Simulation summary

B2GP-PLYP-D3(BJ)//ωB97X-D3(BJ) predicts that the reaction SiFClBrI(g) + e⁻ → SiFClBr⁺(g) + I⁻(g) + e⁻ (remark: not checked against measurements) has a 0 K thermochemical limit for the reaction of 8.21 eV. ωB97M-V//ωB97X-D3(BJ) predicts that gaseous TaCl3(OH) (name: trichloro(hydroxo)tantalum) has a Ta 5d weight in the hole orbital created by vertical ionization of 65 %, a Cl 3p weight in the hole orbital created by vertical ionization of 19 %, a Ta 6s weight in the hole orbital created by vertical ionization of 6 %, a contribution from outside the free atoms' occupied shells to the orbital emptied by vertical ionisation of 6 % and a root-mean-square (RMS) radius of the orbital from which the electron is removed in vertical ionization of 1.6 Å.